First-principles data

MgNi12Ga3 in P4/mmm | DFT (r2SCAN) | magnetic moment per atom 0.26 μ_B/atom
tetragonal BaO4SrTc in I4mm, No. 107 | r2SCAN shifted to the HSE06 gap | index of refraction at 589 nm for light polarized perpendicular to the c-axis 2.45 | real part of the refractive index for E ∥ c at 589 nm 2.20
monoclinic Ag3Cl7Sn in Cm, No. 8 | r2SCAN+rVV10 | V/N 23.9 Å³/atom
orthorhombic CsF6MgPd in Imma, No. 74 | DFT (r2SCAN) | hull distance 22 meV per atom | E_coh 3.98 eV per atom | ρ 4.34 g cm⁻³
tetragonal MoO6Rh2 in P4_2/mnm, No. 136 | DFT (r2SCAN) | interband part of Im ε(ω) at a photon energy of 0.5 eV 1.8 | interband part of Im ε(ω) at a photon energy of 0.75 eV 2.3 | interband part of Im ε(ω) at a photon energy of 1 eV 3.7 | interband part of Im ε(ω) at a photon energy of 1.25 eV 7.5 | interband part of Im ε(ω) at a photon energy of 1.5 eV 16 | interband part of Im ε(ω) at a photon energy of 2 eV 16
LiH3As2O7 in C2/m | DFT (r2SCAN) | average atomic basin volume of lithium from Bader analysis 3.2 Å^3 | average atomic basin volume of hydrogen from Bader analysis 1.7 Å^3 | average atomic basin volume of arsenic from Bader analysis 6.7 Å^3 | average atomic basin volume of oxygen from Bader analysis 15.9 Å^3
monoclinic C8H14N4NiO8 in C2/c, No. 15 | r2SCAN+rVV10 shifted to the HSE06 gap | refractive index n_b at 589 nm 1.60 | 589 nm refractive index along an indicatrix axis inclined at 17° to a 1.77 | n(589 nm) at 36° from c 1.98
Hf6ZrIn in Amm2 | DFT (r2SCAN) | λ_dip (reflectance) 670 nm | reflectivity at the dip 56 %
trigonal Cu3Ni2Sc4 in P-3m1, No. 164 | DFT (r2SCAN) | bulk modulus B_0 99 GPa
monoclinic Au2Ca3Ga4 in C2/m, No. 12 | DFT (r2SCAN) | L* value 84 | CIELAB a* -3 | CIELAB b* 3 | CIELAB chroma 5
tetragonal IrSi2V2 in P4/mbm, No. 127 | DFT (r2SCAN) | G-modulus 125 GPa | elastic modulus 305 GPa | lateral contraction ratio ν 0.22 | ρ 8.43 g cm⁻³ | bulk modulus (K) 178 GPa | universal anisotropy index A^U 0.13
tetragonal Al5Co2Zr3 in P4/mbm, No. 127 | DFT (r2SCAN) | V/N 16.1 Å³/atom